{"formula": "CoSi", "sg": "#198", "case": "P bound to the Si vacancy, P next to 7 Co and 6 Si, including the vacancy's formation, P taken from PH3 with release of H2, removed Si referred to the pure element", "xc": "r2SCAN meta-GGA", "remark": "not checked against measurements", "solution energy without ZPE correction [eV]": 0.53, "solution energy E_sol including zero-point energy [eV]": 0.35}
{"formula": "thermal ALD of TiSi2 on Si-terminated C54-TiSi2(111) from Ti(N(CH3)2)4, then SiH3Cl", "case": "doses: 10 Pa for 2 s then 100 Pa for 10 s, with 5 s purges", "xc": "a mean-field microkinetic model on rev-vdW-DF2 (worse than guessing on published processes)", "remark": "this model missed its lab check; growth from the precursor alone may be false; the model has no sink for the precursor's carbon, so any that stays limits growth; saturation is unsure, as dense layers rebuild the surface; no growth of TiSi2, with solid SiC favoured; that may be false, as this functional puts deposition too far uphill; the precursor alone deposits more if its residues can form a compound", "net Si GPC at 400 °C [atoms/nm²]": 0.0095, "net Ti GPC at 400 °C [atoms/nm²]": 0.00}
{"formula": "gas-phase abstraction Si(CH3)3(N(CH3)2) + Br → Si(CH2)(CH3)2(N(CH3)2) + HBr", "xc": "PBE0-D3(BJ)//ωB97X-D3(BJ)", "enthalpy of reaction at 298 K [kJ mol⁻¹]": 52.5}
{"formula": "(100) slab in vacuum with 6 cation layers cleaved from bulk α-PbO₂-type TiO₂ (space group Pbcn)", "case": "indexed on a 4.5 × 5.5 × 4.9 Å cell, with 1 HF taken up on each face per 27 Å² cell", "xc": "PBEsol on r²SCAN+rVV10 geometries", "remark": "not checked against measurements; sensitive to the arrangement of H", "magnitude of the vacuum-level step across the film [eV]": 0.01}
{"formula": "reaction Ru(EtCp)2* → Ru(cyclo[C(CH2CH3)CCHCHCH])(EtCp)* + H* on Ru(10-15) precovered with 5.9 O per nm²", "case": "1.69 nm² cell", "xc": "harmonic transition-state theory on RPBE//rev-vdW-DF2", "remark": "the layer rearranges into a higher form than its reference, and a lower one may exist; the search may have missed a lower arrangement of the layer; may be too fast, as any rise to the separated fragments isn't counted", "log10 of the reactive sticking coefficient at 300 °C, neglecting site blocking by the layer": -16.7}
{"formula": "a-Al₂O₃-coated a-InGaZn₄O₇", "case": "O atom (bonded to 3 Al at 1.77 to 1.94 Å; 4.7 Å from the defect's centre; 3.6 Å into the amorphous Al2O3 from the interface) at an O vacancy with added 2 H (charge +4; 0.1 Å into the amorphous InGaZn4O7 from the interface) in a stack", "xc": "HSE06 ΔSCF", "remark": "atoms' shifts narrowly missed their lab check; one small model of the interface; includes a wider rearrangement of the stack; the passivant doesn't stay bonded at the defect", "ΔEB(O 1s) referenced to the average line position inside the a-Al₂O₃ layer without the defect [eV]": 0.87}
{"formula": "OH/H-terminated Ge(100)-(2×1) (one of each per dimer, all OH on the same side of the dimer row)", "case": "band of the Ge-O stretch of O bonded to Ge and Hf (mixed with the Hf-O stretch of O bonded to Ge and Hf; the higher in wavenumber of 2 such; one mode per cell) at the reacting site after the step O-H* + Hf(NMe2)4 → O-Hf(NMe2)3* + HNMe2, 1.3 nm² cell", "xc": "r²SCAN+rVV10", "remark": "the product may have lower forms", "assigned motion's contribution to the vibrational band [%]": 50}
{"formula": "the reaction Al(EtCp)* → Al* + (EtCp)* on Al-terminated NiAl(100)", "xc": "harmonic transition-state theory on optB88-vdW//rev-vdW-DF2", "remark": "the same calculation in rev-vdW-DF2 missed its lab check on barriers; the barrier may be far too high, as the path may not begin at the reactant's lowest pose", "log10 of the reverse reaction rate per site in s⁻¹ at unit coverages and 300 °C": -0.5, "log10 of the reaction probability per gas-surface collision at 300 °C": 0.0}
{"formula": "gaseous SnCl3(NEt2)", "case": "name: trichloro(diethylamido)tin", "xc": "G0W0@ωB97X-D3(BJ)//ωB97X-D3(BJ)", "remark": "not checked against measurements", "ionisation energy of occupied level 20, counted from the highest, degenerate levels grouped [eV]": 25.5, "ionisation energy of occupied level 21, counted from the highest, degenerate levels grouped [eV]": 28.1}
{"formula": "monoclinic HfO2", "sg": "P21/c", "case": "Al on Hf's site next to Si on Hf's site, charge 0, spin 1/2, about C1 symmetry, nucleus: Si with 4 O at 1.64 to 1.66 Å, part of the defect, 2.87 Å from the atom with the most spin", "xc": "PBEsol on HSE06 geometries", "remark": "a lower, rearranged state exists", "net spin within the atom's Voronoi cell [electrons]": -0.003}
{"formula": "Hf", "sg": "#194", "case": "vacancy-assisted titanium migration, on Hf's site, paired with a vacancy of Hf", "xc": "r2SCAN meta-GGA", "remark": "not checked against measurements", "3D migration barrier [eV]": 0.92, "energy of the highest solute–vacancy exchange transition state above the lowest-energy solute–vacancy pair [eV]": 0.92, "impurity–vacancy binding energy (positive if attractive) [eV]": 0.01}
{"formula": "GaAs(110) (clean surface)", "case": "W atom (in F5W; bonded to 5 F, and to As of the surface) of the adsorbed product of the step WF6 → WF5* + F*, coverage 0.74 per nm²", "xc": "r²SCAN ΔSCF on r²SCAN+rVV10 geometries", "remark": "not checked against measurements; the product may have lower forms; less sure for a transition metal in a compound", "initial-state part of BE(W 4f7/2) − BE(4f7/2 of W bonded to 6 F in WF₆ gas) [eV]": -1.38}
{"formula": "β-PbF₂(111) surface", "case": "ligand transfer F* + AlCl(CH3)2 → Cl* + AlF(CH3)2, which hands Cl to a top Pb atom (originally bonded to 7 F), 1.35 nm² cell", "xc": "HSE06-D3(BJ)//r²SCAN+rVV10", "remark": "not checked against measurements; may include a rearrangement of the surface", "reaction energy from the strongest-bound state located to the separated products [eV]": 2.24}
{"formula": "a-InGaZnO₄", "case": "H atom (neighbours Zn at 1.57 Å (which has 3 O), In at 2.25 Å (6 O); nearest O at 2.48 and 2.67 Å) at an O vacancy with one H 2.3 Å away (charge +1; as H on metal; the missing O was bonded to 1 In, 1 Ga and 2 Zn; the metals nearest to the vacant site are Ga at 2.0 Å, Zn at 2.2 Å, Zn at 2.4 Å, In at 3.0 Å and Ga at 3.1 Å)", "xc": "LAK on r²SCAN geometries", "remark": "such values missed their lab check, which had only other elements; a learned potential made the glass", "NQCC C_Q for ²H [MHz]": 0.074, "asymmetry ηQ of the quadrupole coupling tensor": 0.10}
{"formula": "Zn,W co-doped antipolar orthorhombic Pbca ZrO₂ with 6.25% Zn and 6.25% W on the cation sites", "case": "stress-free, one quasi-random Zr28Zn2W2O64 cell", "xc": "DFT-LDA", "remark": "not checked against measurements", "shortest pseudocubic lattice parameter [angstrom]": 4.965, "median of the three pseudocubic lattice parameters [angstrom]": 5.018, "long-axis lattice parameter of the pseudocubic cell [angstrom]": 5.187}
{"formula": "reaction SiH3N(CH3)2* → N(CH3)2* + SiH3* on Ni-terminated δ-Ni2Si(100) (axes b < a < c) precovered with 2.9 CH2CHCH2 per nm²", "case": "1.05 nm² cell", "xc": "optB88-vdW//rev-vdW-DF2", "remark": "the same calculation in rev-vdW-DF2 missed its lab check on clean surfaces' barriers; the barrier may be too high, as the path starts above the reactants' lowest state; the layer rearranges into a higher form than its reference, and a lower one may exist", "TS energy vs. gas-phase reactant [eV]": -0.29, "coverage-induced shift of the transition-state energy from its clean-surface value, both relative to the gas phase [eV]": 0.97}
{"formula": "RuCl₂(CO)₃* on CsCl-structured RuSi(110), Ru/Si-terminated, precovered with 4.1 I nm⁻²", "case": "0.97 nm² cell", "xc": "r²SCAN+rVV10//rev-vdW-DF2", "remark": "the same calculation in rev-vdW-DF2 missed its lab check on clean surfaces; it binds differently on the clean surface", "adsorption energy relative to that on the clean surface (positive = destabilized) [eV]": 1.41}
{"formula": "hydroxylated α-Al₂O₃(0001) surface with 15.3 bridging OH groups per nm²", "case": "band of the bend of OH bonded to two Al (the 3rd highest in wavenumber of 3 such; 2 modes per cell) at the reacting site after the step O-H* + SiPh(OMe)3 → O-SiPh(OMe)2* + MeOH, 1.4 nm² cell", "xc": "DFT (PBEsol)", "remark": "not checked against measurements; the product may have lower forms", "IR intensity per cell with the field normal to the surface [km/mol]": 1.3}
{"formula": "reaction 2 Ni(dmap)2(g) + 7 Al(CH3CH(CH2)CH3)3(g) → Ni2Al3(s) + 4 Al(CH3CH(CH2)CH3)2(dmap)(g) + 13 CH3C(CH2)CH3(g) + 13/2 H2(g)", "case": "dmap: 1-dimethylamino-2-propoxide", "xc": "rev-vdW-DF2", "remark": "this method missed its lab check, putting depositions too far uphill", "reaction energy from total electronic energies [eV]": -2.24, "Gibbs reaction energy at 200 °C, all gases at 1 bar each [eV]": -13.97, "Gibbs reaction energy at 300 °C, all gases at 1 bar each [eV]": -16.04, "Gibbs reaction energy at 400 °C, all gases at 1 bar each [eV]": -18.12}
{"formula": "monoclinic Ga₂O₃", "case": "(Mg_Ga + S_O) complex, charge +3, on the O site with 3 Ga at 1.84 to 1.94 Å and the Ga site with 6 O at 1.94 to 2.07 Å", "xc": "r2SCAN meta-GGA", "Bader charge of one O atom 1.8 Å from the defect center [e]": -1.26, "Bader charge of one O atom 2.3 Å from the defect center [e]": -1.33, "Bader charge of one O atom 2.4 Å from the defect center [e]": -1.35, "O QTAIM charge (single atom, 2.5 Å from the defect centre, lower-valued of 2 site types there) [e]": -1.35, "q_Bader(O) for one atom 2.5 Å from the defect center (higher of 2 distinct values at this distance) [e]": -1.26, "Bader charge of one Ga atom 2.8 Å from the defect center [e]": 1.95}
{"formula": "quartz (SiO₂)", "sg": "#154", "case": "(C_Si + Naᵢ) complex, charge 0, spin 1/2, about C1 symmetry, nucleus: O with 1 C at 1.32 Å and 1 Si at 1.61 Å, 1.32 Å from the atom with the most spin", "xc": "DD-PBE0 on HSE06 geometries", "isotropic hyperfine parameter a for ¹⁷O [MHz]": -83.4, "A_dip(¹⁷O) (A∥ = A_iso + 2A_dip) [MHz]": -14.7, "¹⁷O quadrupolar coupling constant CQ [MHz]": -10.5, "net spin within the atom's Voronoi cell [electrons]": 0.086}
{"formula": "exchange reaction SiHF₃(g) + BH₃(g) → SiH₂F₂(g) + BH₂F(g)", "xc": "PW6B95-D3(BJ)//ωB97X-D3(BJ)", "remark": "not checked against measurements", "ΔH‡ (298 K, singlet path, vs. separated reactants) [kJ mol⁻¹]": 45.1}
{"formula": "4H-SiC", "case": "(P_C + P_Si) complex, on the hexagonal site of C and the quasi-cubic site of Si, net spin 1 μB at charge +1 and 0 μB at charge 0", "xc": "HSE06 + one-dimensional multiphonon theory", "remark": "one charge is never the lowest (negative U); from an extrapolated curve; depends on where the coupling is taken; such values missed their lab check badly, and real capture can be far faster", "σp (direct multiphonon, 300 K, q = 0) [cm²]": 5.5e-23, "σp (direct multiphonon, 150 K, q = 0) [cm²]": 1.9e-23, "σp (direct multiphonon, 450 K, q = 0) [cm²]": 2.3e-22, "direct multiphonon hole capture coefficient at 300 K for the defect in charge state 0 [cm³/s]": 5e-16, "thermal activation energy of σp near 300 K, hole capture by the defect in charge state 0 [eV]": 0.07}
{"formula": "β-Si₃N₄(10-10) with NH₂ and NH coverages of 4.5 and 4.5 nm⁻²", "case": "etch step (*N)3SiF + H2O(g) → (*N)2SiF(OH) + *NH (H2O breaking the Si-N back bond), 1.32 nm² cell", "xc": "r²SCAN+rVV10", "remark": "not checked against measurements", "energy change on adsorption of the intact reactant (negative if bound) [eV]": -0.67, "reaction energy E_rxn of product formation at the best site located, referenced to infinitely separated reactants [eV]": -0.40}
{"formula": "amorphous In-Ga-Zn oxide (In:Ga:Zn = 2:3:1)", "case": "Ga atom (neighbours O at 1.83, 1.90, 1.90, 1.98 and 2.02 Å; nearest metal Ga at 2.77 Å; 2.55 Å from the defect) at interstitial H (charge +1; as a hydroxyl; nearest metals Ga at 2.5 Å, Ga at 2.6 Å, Ga at 2.6 Å, Zn at 2.7 Å and In at 2.8 Å)", "xc": "r2SCAN meta-GGA", "remark": "not checked against measurements; a learned potential made the glass; without the cell's charged background, about 0.2 eV higher per unit of positive charge; with the core hole its sign may differ", "Ga 1s BE shift (initial state only) vs. mean Ga BE of the defect-free film [eV]": -0.23, "defect-induced initial-state shift in the Ga 1s binding energy of the same atom [eV]": 0.39}
{"formula": "amorphous CaMgSi₂O₆ with one added Mo atom", "case": "charge 0, mean over cells", "xc": "r2SCAN meta-GGA", "remark": "not checked against measurements; a learned potential made the glass", "energy barrier to migrate 10 Å from the most stable site [eV]": 3.76}
{"formula": "the reaction SiH3Cl* → SiH2Cl* + H* on Si-terminated NbSi2(10-12) precovered with 6.5 Br per nm²", "case": "1.53 nm² cell", "xc": "harmonic transition-state theory on optB88-vdW//rev-vdW-DF2", "remark": "the same calculation in rev-vdW-DF2 missed its lab check on clean surfaces' barriers; the surface itself rearranges; the layer rearranges into a higher form than its reference, and a lower one may exist; getting through the layer probably has a higher barrier", "log10(kf/s⁻¹) at 200 °C": 1.6, "log10(kf/s⁻¹) at 300 °C": 3.2, "log10(kf/s⁻¹) at 400 °C": 4.4, "log10 of the reverse reaction rate per site in s⁻¹ at unit coverages and 300 °C": 7.2, "log10 of the reactive sticking coefficient at 300 °C, neglecting site blocking by the layer": -9.0}
{"formula": "the aqueous cleavage of the Si-N bond of Si(NHSiH3)3-NH2 (a cluster model of silicon nitride) by water (helped by HF)", "case": "3 further explicit waters, etchant at 1 mol/L, an alternative to the lowest path found, associative path", "xc": "ωB97M-V/SMD//B3LYP-D4", "remark": "this method missed its lab check; ωB97M-V's Si-N barriers are far below those from measured etch rates", "Δ‡G at 25 °C (greatest increase from the reactants or any preceding local minimum) [kJ mol⁻¹]": 47.1}
{"formula": "fluorine-assisted abstraction HCOOH* + F* → HCOO* + HF* on Mo(321) precovered with 10.8 F per nm²", "case": "1.11 nm² cell", "xc": "r²SCAN+rVV10//rev-vdW-DF2", "remark": "not checked against measurements", "reaction energy E_rxn, non-interacting separate adsorbates [eV]": 0.22}
{"formula": "CF₂O* → CF₂* + O* on Rh(100)", "xc": "rev-vdW-DF2", "remark": "not checked against measurements", "reaction energy E_rxn, non-interacting separate adsorbates [eV]": -0.11}
{"formula": "interstitial C near the interface of SiO2 on 4H-SiC(1-100)", "case": "6.2 Å into the 4H-SiC from interface 2, bonded to 1 C + 2 Si at charge +2, bonded to 4 Si at charge -2", "xc": "HSE06 hybrid DFT", "remark": "one site in one model; its depth differs with its charge; this method missed its lab check", "disproportionation energy U_eff for 2 D^q → D^(q+1) + D^(q−1), q = 0 [eV]": 0.77}
{"formula": "zinc-blende GaP", "sg": "F-43m", "case": "Ag on Ga's site, net spin 2 μB at charge 0 and 1 μB at charge -1", "xc": "DD-r²SCAN", "remark": "the spin is unsure; such values missed their lab check", "energy released on relaxing charge state 0 from the equilibrium geometry of charge state -1 to its own [eV]": 0.11, "HR factor, q = 0, starting at the q = -1 geometry": 6.1, "accepting-mode phonon energy ħΩ for charge state 0, along the 0/-1 configuration coordinate [meV]": 16, "energy released on relaxing charge state -1 from the equilibrium geometry of charge state 0 to its own [eV]": 0.12, "HR factor, q = -1, starting at the q = 0 geometry": 6.3, "accepting-mode phonon energy ħΩ for charge state -1, along the 0/-1 configuration coordinate [meV]": 17}